Calculated properties

## ordered Ta$_{0.5}$Nb$_{0.5}$Au in Cmm2, no. 35
optB88-vdW results
remark: doubtful: it includes the strain energy of another functional's geometry
formation enthalpy: -0.09 eV/atom

## Ga$_6$NbTi in P4/mmm, no. 123, Pb atom occupying a Ga lattice site ($\mathrm{Pb_{Ga}}$) (next to 8 Ga and 4 Nb), 1-in-24 replacement
DFT-r2SCAN results
ΔE$_{sub}$: 2.34 eV

## SrCuCo2F8 in Cmmm, (100) surface, 10.2 Å film
DFT-HSE06 results
conduction band minimum below the vacuum level: 4.94 eV

## LiO$_2$ in Pbca, no. 61, (0 0 1) facet, 11.0 Å thick film
TASK results
conduction band minimum below the vacuum level: 4.22 eV